Calculated properties

AlCu$_6$Ir in R-3m (biaxially strained by -2% in the (0001) plane) was studied in MACE-MPA-0 (machine-learned potential), where its atomic volume equals 12 Å3/atom.